Calculated properties

Compound & Space group & Case & Method & Calculated VBM–CBM gap [eV] \\
\hline
tetragonal CeS2 (cerium disulfide) & P4/nmm, tetragonal & (100) face, film 8.0 angstroms in thickness & HSE06 hybrid DFT & 1.05 \\
orthorhombic intermetallic HfNi3 & Pmmn, orthorhombic & - & HISS & 0.00 \\
monoclinic Fe2Pd4Se3S & Cm, monoclinic & - & HSE06 hybrid DFT & 0.00 \\
Ti4InC2P & P-6m2 & (11-20) surface, 4.7 Å film & HSE06 hybrid DFT & 0.00 \\